bare (010) surface of NiSi (space group Pnma, b < a and b < c), surface Ni atom (bonded to H and 5 Si, and to Si of the adsorbate; 0.2 Å above the adsorbate-free surface's top heavy atom) beside intact adsorbed SiH3(NEt2), θ = 0.89 nm⁻²; RPBE ΔSCF on r2SCAN+rVV10 geometries (remark: its lab check passed, but had no case like this; the thin slab distorts; the surface is metastable, as it has a lower form; its calibration, in a metal, may not carry over); Ni 2p3/2 BE (vs. E_F, one-point calibration to experiment) 853.26 eV